Compound	System	Functional	Remark	Result
Rh4 cluster on a (0001)-oriented α-Al₂O₃ substrate fluorinated to a surface density of 15.3 bridging F/nm²	lowest form found, unreacted with the surface	PBEsol	the same calculation in r2SCAN+rVV10 missed its lab check	−E_form per atom of the adsorbed cluster, relative to isolated adatoms (positive = stable) 3.10 eV; ΔE for detaching one adatom to infinite separation on the surface 4.42 eV; energy per atom relative to the bulk metal 3.56 eV; per-atom atomisation energy of the adsorbed cluster into gas-phase atoms, leaving the clean slab 3.11 eV; reaction energy for dissociation into adsorbed fragments of 2 and 2 atoms 4.53 eV
W_6/α-cristobalite SiO₂(101) with 4.9 single Si–OH groups per nm²	lowest form found, unreacted with the surface	PBEsol	the same calculation in r2SCAN+rVV10 missed its lab check; may include a change of the surface itself; rests on an intact structure that is metastable against reacting with the surface	−E_form per atom of the adsorbed cluster, relative to isolated adatoms (positive = stable) 5.21 eV; energy per atom relative to the bulk metal 3.44 eV; per-atom atomisation energy of the adsorbed cluster into gas-phase atoms, leaving the clean slab 5.71 eV; reaction energy for dissociation into adsorbed fragments of 3 and 3 atoms 8.66 eV
a 6-atom Cu cluster on Cu(111)	lowest form found, unreacted with the surface	RPBE	the same calculation in r2SCAN+rVV10 missed its lab check	−E_form per atom of the adsorbed cluster, relative to isolated adatoms (positive = stable) 0.30 eV; ΔE for detaching one adatom to infinite separation on the surface 0.48 eV; energy per atom relative to the bulk metal 0.40 eV; per-atom atomisation energy of the adsorbed cluster into gas-phase atoms, leaving the clean slab 2.63 eV; reaction energy for dissociation into adsorbed fragments of 4 and 2 atoms 0.79 eV; reaction energy for dissociation into adsorbed fragments of 3 and 3 atoms 0.90 eV
supported Ni_2 cluster on bare β-phase Mo₂N(001)	lowest form found, unreacted with the surface	PBEsol	the same calculation in r2SCAN+rVV10 missed its lab check	−E_form per atom of the adsorbed cluster, relative to isolated adatoms (positive = stable) -0.13 eV; ΔE for detaching one adatom to infinite separation on the surface -0.27 eV; energy per atom relative to the bulk metal 0.73 eV; per-atom atomisation energy of the adsorbed cluster into gas-phase atoms, leaving the clean slab 4.73 eV